Computed values

Crystal, Space group, Case, Functional, Remark, Result
hydroxyl-covered wurtzite-type ZnO(0001) bearing 5.6 bridge-bonded OH groups per square nanometer, -, "surface Zn atom (bonded to 3 O, and to N of the adsorbate; 1.1 Å below the adsorbate-free surface's top heavy atom) beside the adsorbed product of the step O-Sn(iPr)(NMe2)2* + H2O → O-Sn(iPr)(NMe2)(OH)* + HNMe2 (earlier: Sn(iPr)(NMe2)3 binds at O-H and loses NMe2 as HNMe2), adsorbed at an areal density of 0.92/nm²", r²SCAN on r²SCAN+rVV10 geometries, the slab has an unscreened polarization field; the product may have lower forms, "net Bader charge of the zinc atom in the ground state 1.24 e; net Bader charge of the core-ionized zinc atom, core-hole charge included 1.80 e"
hydroxylated hexagonal La2O3(0001) (10.0 OH/nm²), -, "Zn atom (in C2H5Zn; bonded to C, and to 3 O of the surface) of the adsorbed product of the step O-H* + ZnEt2 → O-ZnEt* + C2H6, adsorbed at an areal density of 0.83/nm²", r²SCAN on r²SCAN+rVV10 geometries, "one of several forms of this termination; the surface is metastable, as it has a lower form; the product may have lower forms; a little less sure, as it converged slowly", "net Bader charge of the core-ionized zinc atom, core-hole charge included 1.65 e; Bader electrons gained by the adsorbate upon core-hole creation (overestimates the charge transfer) 0.23"
hexagonal MoP, P-6m2, "Zn diffusion via vacancies, on the P sublattice, in a pair with one P vacancy", DFT (r2SCAN), -, Bader charge of Zn in the lowest-energy configuration -0.16 e; magnetic moment of Zn in the lowest-energy state 0 μB; defect relaxation volume in the ground state -3.4 Å³; minimum Zn-Mo distance in the ground state 2.54 Å; minimum Zn-P distance in the ground state 3.12 Å
added Zn atom in a-Ta40W35Si25, -, "relaxed from the largest voids, site-averaged", DFT (r2SCAN), a learned potential made the glass, net Bader charge on Zn at the saddle point of the lowest-barrier jump -0.46 e; QTAIM atomic volume of Zn at the saddle point of the hop with the smallest migration barrier 14.0 Å³; on-site magnetic moment of zinc at the saddle point of the lowest-activation-energy hop 0 μB; first-neighbor distance of Zn at the saddle of the hop with the lowest activation energy 2.29 Å